Relaxed structures from a DFT study of Si on Ga's site at the Ga core of the 30° Shockley partial in GaP (F-43m)

They can include metastable forms and reference structures, such as a clean host or a free molecule. Learned potentials proposed many of the starting structures, and made any amorphous part.

The defect in the dipole's cell (Ga287P288Si, charge +1), relaxed in r2SCAN:
576
Lattice="20.6184 -18.908 0.9328 19.5518 18.908 -0.8187 0 0 15.4207" pbc="T T T"
P 12.014 9.042 -0.341
Ga 27.621 9.827 -0.277
P 16.532 5.898 -0.174
Ga 25.438 6.672 -0.197
P 18.739 9.033 -0.156
P 25.41 9.029 -0.201
Ga 14.26 9.812 -0.223
Ga 20.968 9.814 -0.151
P 14.291 12.184 -0.198
P 21.068 2.743 -0.066
Ga 16.597 3.54 -0.11
Ga 23.283 3.531 -0.092
P 23.221 5.888 -0.145
Ga 18.765 6.673 -0.143
P 20.969 12.175 -0.117
Ga 16.537 12.962 -0.126
Ga 23.191 12.958 -0.145
P 23.21 15.318 -0.072
Ga 21.177 0.385 0.046
P 16.603 15.325 -0.041
Ga 18.848 16.137 -0.017
P 12.471 -0.443 0.141
Ga 14.626 0.396 0.053
Ga 25.831 -2.742 0.236
Ga 12.493 -2.81 0.278
P 28.184 -6.653 0.395
P 30.515 -3.424 0.423
Ga 10.316 -6.061 0.451
Ga 30.436 -5.851 0.499
P 10.346 -3.746 0.456
P 8.069 -6.739 0.57
Ga 5.864 -2.791 0.688
Si 32.71 -2.707 0.83
P 5.908 -0.413 0.823
Ga 3.761 0.425 0.928
P 39.648 -0.404 1.058
Ga 37.452 0.408 1.114
P 32.858 -0.433 1.191
P 4.06 2.774 1.155
Ga 6.33 3.542 1.22
P 6.384 5.905 1.32
Ga 33.163 3.6 1.435
P 33.201 5.946 1.473
Ga 8.638 6.658 1.502
P 9.214 -0.604 1.616
P 10.985 2.696 1.626
P 30.961 2.856 1.596
Ga 28.758 6.727 1.607
P 28.743 9.072 1.63
Ga 10.892 9.841 1.565
Ga 13.213 3.528 1.734
P 13.161 5.891 1.66
P 26.558 5.902 1.722
Ga 15.399 6.676 1.74
P 15.385 9.041 1.719
Ga 24.3 9.811 1.736
P 17.722 2.748 1.842
P 24.403 2.748 1.839
Ga 26.61 3.541 1.776
P 19.883 5.889 1.793
Ga 22.107 6.671 1.783
P 22.078 9.029 1.773
Ga 17.623 9.817 1.77
P 17.638 12.181 1.805
P 24.294 12.168 1.765
Ga 19.871 12.968 1.821
P 28.872 -0.395 1.882
Ga 24.53 0.391 1.938
Ga 19.946 3.53 1.85
P 19.919 15.33 1.904
Ga 22.148 16.131 1.885
P 15.649 -0.4 2.034
P 22.321 -0.404 1.974
Ga 11.305 0.372 1.995
Ga 17.859 0.392 1.992
P 18.016 -16.138 2.118
Ga 20.241 -15.34 2.087
P 20.235 -3.544 2.108
Ga 15.778 -2.759 2.134
Ga 22.459 -2.76 2.112
P 20.298 -12.981 2.163
Ga 15.864 -12.185 2.219
Ga 22.53 -12.195 2.175
P 15.868 -9.829 2.244
P 22.552 -9.833 2.203
Ga 24.788 -9.052 2.248
Ga 18.088 -9.045 2.202
P 18.068 -6.687 2.187
P 24.782 -6.688 2.222
Ga 20.291 -5.903 2.173
P 13.572 -3.563 2.223
P 26.996 -3.537 2.195
Ga 13.612 -5.923 2.263
Ga 27.017 -5.899 2.296
Ga 9.19 -2.892 2.308
Ga 29.222 -2.697 2.268
Ga 30.921 0.605 2.261
P 29.278 -9.867 2.396
Ga 11.419 -9.077 2.37
P 11.405 -6.728 2.398
P 31.53 -6.682 2.459
Ga 6.957 -5.962 2.511
Ga 33.772 -5.929 2.635
P 6.974 -3.61 2.562
Ga 7.216 0.39 2.63
P 33.801 -3.532 2.68
Ga 36.119 -2.759 2.805
P 2.734 -0.408 2.861
Ga 0.54 0.407 2.917
P 36.342 -0.412 3.018
Ga 34.148 0.346 3.133
P 7.499 2.709 3.135
P 34.244 2.738 3.314
Ga 32.097 6.717 3.421
Ga 9.779 3.443 3.479
Ga 29.888 3.683 3.536
P 9.774 5.834 3.461
P 29.86 6.007 3.531
P 12.014 9.041 3.518
Ga 12.012 6.659 3.564
Ga 14.252 9.834 3.628
Ga 27.632 9.832 3.575
P 14.349 2.742 3.704
P 27.726 2.756 3.694
Ga 16.586 3.53 3.75
P 16.526 5.891 3.683
P 23.228 5.891 3.709
Ga 18.76 6.671 3.714
Ga 25.444 6.682 3.655
P 18.739 9.033 3.7
P 25.416 9.039 3.653
Ga 20.969 9.817 3.705
P 14.27 12.213 3.652
P 20.979 12.18 3.738
Ga 16.519 12.971 3.73
Ga 23.205 12.968 3.71
Ga 27.792 0.376 3.832
P 21.073 2.745 3.787
Ga 23.286 3.532 3.762
P 16.556 15.334 3.813
P 23.256 15.334 3.781
Ga 18.807 16.134 3.836
P 19.002 -0.401 3.912
P 25.602 -0.406 3.904
Ga 14.474 0.39 3.932
Ga 21.207 0.388 3.892
P 21.334 -16.136 4.01
Ga 23.574 -15.339 4.023
Ga 19.115 -2.759 4.027
P 12.23 -0.419 4.04
Ga 16.903 -15.353 4.061
P 16.96 -12.989 4.131
P 23.641 -12.979 4.106
Ga 19.183 -12.197 4.099
P 19.199 -9.834 4.127
Ga 21.427 -9.049 4.127
P 21.412 -6.689 4.109
Ga 16.954 -5.907 4.117
Ga 23.644 -5.908 4.135
P 16.902 -3.549 4.057
P 23.596 -3.55 4.059
Ga 12.44 -2.773 4.138
Ga 25.826 -2.755 4.092
Ga 25.884 -12.201 4.171
P 25.915 -9.833 4.19
Ga 14.759 -9.053 4.183
P 14.739 -6.699 4.174
P 28.169 -6.671 4.249
P 12.547 -9.849 4.265
Ga 28.158 -9.051 4.298
Ga 10.261 -5.904 4.315
Ga 30.406 -5.844 4.348
P 10.221 -3.512 4.327
P 30.433 -3.452 4.257
P 8.061 -6.721 4.426
Ga 5.936 -2.791 4.537
P 6.188 -0.423 4.633
Ga 32.701 -2.721 4.672
Ga 31.006 0.62 4.74
Ga 3.943 0.397 4.75
P 39.578 -0.407 4.928
Ga 37.383 0.404 5.004
P 4.09 2.76 5.001
P 33.058 -0.414 5.075
Ga 6.348 3.53 5.061
P 6.394 5.897 5.164
Ga 33.185 3.603 5.271
P 33.21 5.95 5.328
P 30.988 2.866 5.421
Ga 8.643 6.659 5.35
Ga 10.891 9.856 5.418
P 10.942 2.672 5.506
P 13.149 5.876 5.521
Ga 28.755 6.731 5.483
P 28.743 9.075 5.491
Ga 13.193 3.505 5.599
Ga 26.603 3.545 5.611
P 19.884 5.889 5.647
P 26.554 5.904 5.576
Ga 15.39 6.673 5.592
Ga 22.108 6.67 5.636
P 15.377 9.042 5.568
P 22.076 9.028 5.628
Ga 17.618 9.818 5.622
Ga 24.298 9.807 5.591
P 24.287 12.163 5.627
P 29.06 -0.344 5.73
P 17.727 2.749 5.694
P 24.397 2.746 5.694
Ga 19.95 3.531 5.704
P 17.634 12.182 5.653
Ga 19.867 12.969 5.67
P 19.914 15.332 5.743
Ga 22.146 16.136 5.722
P 15.671 -0.405 5.831
P 22.299 -0.407 5.844
Ga 17.875 0.392 5.813
Ga 24.499 0.388 5.818
Ga 20.225 -15.34 5.946
P 17.997 -16.139 5.977
P 20.292 -12.98 6.02
Ga 22.523 -12.19 6.032
P 18.066 -6.686 6.048
Ga 20.289 -5.904 6.031
P 13.576 -3.568 6.044
P 20.233 -3.545 5.968
Ga 15.781 -2.764 5.973
Ga 22.456 -2.762 5.968
Ga 11.175 0.363 6.045
Ga 15.869 -12.18 6.074
P 15.87 -9.825 6.103
P 22.55 -9.829 6.059
Ga 18.09 -9.044 6.061
Ga 24.786 -9.047 6.105
P 24.784 -6.683 6.078
Ga 13.617 -5.927 6.103
Ga 27.021 -5.888 6.15
P 26.994 -3.521 6.056
Ga 29.224 -2.677 6.104
P 29.279 -9.867 6.248
Ga 11.419 -9.081 6.192
P 11.408 -6.733 6.189
P 31.528 -6.669 6.308
Ga 6.95 -5.973 6.378
Ga 9.157 -2.89 6.377
Ga 33.775 -5.91 6.519
P 6.948 -3.626 6.457
P 33.823 -3.545 6.602
P 2.764 -0.401 6.649
Ga 36.084 -2.762 6.693
Ga 0.562 0.405 6.722
Ga 7.083 0.408 6.685
P 36.272 -0.401 6.923
P 7.461 2.737 7.013
P 9.156 -0.597 7.062
Ga 34.068 0.426 7.05
P 34.238 2.787 7.189
Ga 9.756 3.463 7.349
P 9.765 5.847 7.319
Ga 32.09 6.725 7.274
Ga 29.89 3.593 7.379
P 29.874 5.949 7.381
Ga 12.008 6.665 7.419
P 12.013 9.045 7.37
Ga 27.622 9.826 7.431
P 27.707 2.775 7.54
P 16.529 5.903 7.537
Ga 25.439 6.672 7.512
P 25.41 9.029 7.508
Ga 14.257 9.826 7.488
P 14.282 12.194 7.514
Ga 27.872 0.425 7.621
P 14.372 2.742 7.557
P 21.069 2.742 7.644
Ga 16.596 3.544 7.601
Ga 23.285 3.53 7.618
P 23.222 5.888 7.565
Ga 18.763 6.677 7.567
P 18.735 9.037 7.554
Ga 20.965 9.816 7.56
P 20.964 12.177 7.593
Ga 16.526 12.971 7.585
Ga 23.187 12.959 7.566
P 23.204 15.319 7.638
P 25.663 -0.393 7.731
P 16.586 15.332 7.667
Ga 18.83 16.135 7.692
P 18.964 -0.4 7.774
Ga 14.626 0.396 7.764
Ga 21.178 0.384 7.756
P 21.34 -16.138 7.855
Ga 16.905 -15.34 7.926
Ga 23.581 -15.343 7.865
P 16.887 -3.544 7.915
P 23.596 -3.544 7.915
Ga 19.104 -2.757 7.883
Ga 25.822 -2.745 7.943
P 12.471 -0.443 7.851
P 16.963 -12.98 7.989
P 23.644 -12.982 7.952
Ga 19.185 -12.192 7.957
Ga 25.888 -12.211 8.019
P 19.203 -9.832 7.983
P 25.916 -9.84 8.042
Ga 14.749 -9.049 8.039
Ga 21.43 -9.047 7.984
P 14.725 -6.691 8.033
P 21.416 -6.687 7.965
Ga 16.944 -5.903 7.974
Ga 23.646 -5.904 7.989
Ga 12.494 -2.81 7.988
P 12.528 -9.827 8.12
Ga 28.157 -9.053 8.15
P 28.166 -6.673 8.103
P 30.426 -3.451 8.105
Ga 10.316 -6.062 8.161
Ga 30.402 -5.839 8.197
P 10.346 -3.746 8.167
P 8.07 -6.74 8.28
Ga 5.859 -2.791 8.398
Ga 32.689 -2.698 8.538
P 5.907 -0.413 8.533
Ga 3.759 0.424 8.638
P 39.646 -0.406 8.768
Ga 37.446 0.401 8.825
P 32.868 -0.354 8.931
P 4.059 2.773 8.866
Ga 6.329 3.542 8.93
P 6.384 5.905 9.031
Ga 33.164 3.608 9.147
P 33.202 5.954 9.184
Ga 8.638 6.66 9.212
P 9.214 -0.604 9.326
P 10.985 2.697 9.336
P 30.953 2.889 9.314
Ga 28.758 6.73 9.317
P 28.744 9.074 9.339
Ga 10.891 9.856 9.272
Ga 13.213 3.53 9.445
P 13.161 5.893 9.371
P 26.559 5.903 9.432
P 15.381 9.049 9.432
Ga 24.3 9.811 9.445
P 24.404 2.748 9.549
Ga 26.611 3.543 9.485
P 19.883 5.89 9.502
Ga 15.398 6.683 9.452
Ga 22.107 6.671 9.493
P 22.078 9.03 9.482
Ga 17.62 9.822 9.481
P 17.632 12.186 9.516
P 24.293 12.168 9.474
Ga 19.865 12.97 9.533
P 28.887 -0.387 9.592
Ga 24.532 0.39 9.648
P 17.722 2.749 9.551
Ga 19.946 3.531 9.56
P 19.908 15.332 9.616
Ga 22.14 16.131 9.596
P 15.65 -0.4 9.744
P 22.323 -0.403 9.685
Ga 11.305 0.372 9.705
Ga 17.86 0.393 9.702
P 18.013 -16.141 9.828
Ga 20.236 -15.342 9.798
P 20.237 -3.543 9.821
Ga 15.779 -2.759 9.844
Ga 22.46 -2.759 9.824
P 20.297 -12.982 9.874
Ga 15.865 -12.179 9.93
Ga 22.529 -12.196 9.886
P 22.55 -9.834 9.914
Ga 18.09 -9.043 9.913
P 18.069 -6.685 9.898
P 24.778 -6.69 9.933
Ga 20.292 -5.902 9.884
P 13.573 -3.562 9.933
P 26.972 -3.537 9.913
Ga 29.196 -2.703 9.945
Ga 30.939 0.633 9.942
P 15.869 -9.825 9.954
Ga 24.785 -9.053 9.958
Ga 13.613 -5.922 9.973
Ga 27.012 -5.898 10.002
Ga 9.19 -2.892 10.018
P 29.278 -9.866 10.105
Ga 11.42 -9.078 10.08
P 11.405 -6.728 10.108
P 31.532 -6.668 10.157
Ga 6.957 -5.963 10.221
P 6.973 -3.611 10.271
Ga 7.215 0.39 10.34
Ga 33.78 -5.91 10.364
P 33.837 -3.547 10.46
Ga 36.102 -2.772 10.536
P 2.734 -0.408 10.571
Ga 0.539 0.406 10.625
P 36.341 -0.416 10.732
Ga 34.153 0.372 10.817
P 7.5 2.71 10.845
P 34.25 2.757 11.031
Ga 32.099 6.72 11.134
Ga 9.779 3.444 11.19
P 9.774 5.836 11.171
P 29.858 6.022 11.246
P 12.014 9.045 11.225
Ga 29.884 3.702 11.251
Ga 12.012 6.662 11.274
Ga 27.633 9.832 11.286
P 14.349 2.742 11.414
P 27.727 2.762 11.405
P 16.527 5.891 11.392
P 23.228 5.891 11.418
Ga 18.761 6.671 11.423
Ga 25.445 6.682 11.365
P 18.74 9.033 11.408
P 25.416 9.039 11.362
Ga 14.253 9.835 11.351
Ga 20.97 9.817 11.414
P 14.271 12.215 11.381
P 20.979 12.181 11.446
Ga 16.52 12.972 11.448
Ga 23.205 12.968 11.419
Ga 27.798 0.383 11.531
P 21.073 2.745 11.496
Ga 16.587 3.529 11.459
Ga 23.287 3.532 11.471
P 16.557 15.335 11.542
P 23.255 15.334 11.489
P 19.003 -0.401 11.622
P 25.607 -0.402 11.616
Ga 14.474 0.39 11.642
Ga 21.208 0.388 11.602
Ga 18.808 16.134 11.558
P 21.334 -16.136 11.72
Ga 23.573 -15.339 11.733
Ga 19.115 -2.758 11.738
P 12.23 -0.419 11.75
Ga 16.906 -15.343 11.771
P 16.964 -12.981 11.841
P 23.641 -12.979 11.817
Ga 19.186 -12.192 11.809
P 19.201 -9.831 11.838
Ga 21.429 -9.047 11.838
P 21.414 -6.686 11.821
Ga 16.954 -5.906 11.827
Ga 23.646 -5.906 11.847
P 16.902 -3.548 11.768
P 23.596 -3.547 11.777
Ga 12.44 -2.773 11.848
Ga 25.825 -2.749 11.808
Ga 25.884 -12.2 11.881
P 25.916 -9.832 11.9
Ga 14.76 -9.051 11.894
P 14.739 -6.697 11.885
P 30.441 -3.447 11.948
P 12.548 -9.846 11.977
Ga 28.159 -9.048 12.005
P 28.171 -6.667 11.956
Ga 10.261 -5.904 12.024
Ga 30.407 -5.838 12.043
P 10.221 -3.512 12.037
P 8.061 -6.722 12.136
Ga 5.936 -2.791 12.246
P 6.188 -0.423 12.343
Ga 32.709 -2.712 12.379
Ga 31.008 0.64 12.421
Ga 3.943 0.398 12.46
P 39.584 -0.406 12.641
Ga 37.39 0.407 12.698
P 4.091 2.761 12.711
P 33.059 -0.404 12.763
Ga 6.348 3.531 12.771
P 6.395 5.9 12.874
Ga 33.187 3.606 12.984
P 33.212 5.952 13.043
P 30.989 2.877 13.129
Ga 8.644 6.66 13.061
Ga 10.893 9.852 13.127
P 10.943 2.672 13.216
P 13.149 5.875 13.229
Ga 28.754 6.734 13.199
P 28.742 9.078 13.204
Ga 13.193 3.504 13.309
Ga 26.602 3.547 13.321
P 26.554 5.906 13.288
Ga 15.392 6.666 13.304
Ga 22.108 6.669 13.345
P 15.383 9.033 13.28
P 22.078 9.027 13.337
Ga 17.622 9.813 13.333
Ga 24.299 9.806 13.301
P 24.289 12.162 13.336
P 29.07 -0.32 13.438
P 17.727 2.748 13.403
P 24.397 2.748 13.406
Ga 19.95 3.53 13.413
P 19.885 5.889 13.356
P 17.641 12.177 13.364
Ga 19.874 12.967 13.382
Ga 22.154 16.136 13.433
P 15.671 -0.406 13.541
Ga 17.875 0.392 13.523
Ga 24.499 0.391 13.527
P 19.924 15.33 13.456
P 22.3 -0.405 13.555
P 17.998 -16.137 13.686
Ga 20.227 -15.338 13.656
P 20.294 -12.978 13.73
Ga 22.525 -12.187 13.742
Ga 20.29 -5.903 13.743
P 20.233 -3.545 13.681
Ga 15.78 -2.764 13.683
Ga 22.455 -2.76 13.682
Ga 15.871 -12.178 13.784
P 15.871 -9.824 13.815
P 22.554 -9.825 13.769
Ga 18.091 -9.043 13.771
Ga 24.791 -9.043 13.816
P 18.067 -6.685 13.759
P 24.793 -6.677 13.79
Ga 13.617 -5.926 13.813
P 13.576 -3.568 13.754
P 27.016 -3.513 13.776
Ga 29.244 -2.644 13.776
Ga 11.175 0.362 13.755
Ga 11.419 -9.08 13.903
P 11.408 -6.732 13.9
Ga 27.032 -5.882 13.858
P 29.281 -9.864 13.957
P 31.527 -6.667 14.013
Ga 6.951 -5.973 14.088
Ga 9.158 -2.89 14.086
Ga 33.767 -5.92 14.249
P 6.949 -3.626 14.166
P 33.801 -3.51 14.385
Ga 36.107 -2.747 14.425
P 2.767 -0.4 14.36
Ga 0.566 0.408 14.432
Ga 7.084 0.408 14.395
P 36.286 -0.394 14.63
Ga 34.075 0.402 14.725
P 7.462 2.737 14.723
P 9.156 -0.597 14.773
P 34.231 2.765 14.903
P 9.765 5.846 15.029
Ga 32.089 6.725 14.985
Ga 9.756 3.462 15.059
Ga 29.892 3.587 15.088
P 29.875 5.945 15.095
Ga 12.009 6.661 15.129
Ga 27.868 0.428 15.326
P 14.372 2.741 15.267
P 27.707 2.777 15.252
P 25.662 -0.391 15.441
P 18.964 -0.4 15.485
P 21.343 -16.135 15.565
Ga 16.902 -15.35 15.635
Ga 23.584 -15.34 15.575
P 16.885 -3.544 15.625
P 23.603 -3.542 15.626
Ga 19.102 -2.757 15.594
P 16.96 -12.987 15.699
P 23.648 -12.978 15.663
Ga 19.184 -12.196 15.667
Ga 25.893 -12.205 15.729
P 19.202 -9.834 15.694
Ga 14.748 -9.05 15.75
Ga 21.43 -9.047 15.694
P 14.724 -6.692 15.743
P 21.418 -6.686 15.675
Ga 16.943 -5.904 15.684
Ga 23.649 -5.902 15.7
P 12.527 -9.828 15.832
P 25.924 -9.831 15.753
Ga 28.168 -9.044 15.86
